Calculated properties

BeCdSn$_{2}$P$_{4}$ [I$\bar{4}$] by Boltzmann equation in r²SCAN → Wigner coherence term as a fraction of the total lattice thermal conductivity at 300 K (r2SCAN, Boltzmann transport) 0.28 %, ratio of maximum to minimum directional lattice thermal conductivity at 300 K from the Boltzmann transport equation with the r2SCAN functional 1.08, smallest eigenvalue of the κ$_{L}$ tensor at 300 K (r2SCAN-BTE) 17.21 W m-1 K-1, mean relative phonon linewidth at 300 K (BTE, r2SCAN) 0.54 %, average lattice thermal conductivity at 300 K (r2SCAN) 18.1 W m-1 K-1